First-principles data

Ta2Nb2C3 (I4/mmm) by PET-OMat-S (machine-learned potential) → K0 266 GPa